Simulation summary

| Compound | Theory | Work function Φ [eV] |
|---|---|---|
| NiAs-type CoAs(10-12) surface | r2SCAN+rVV10 | 5.20 |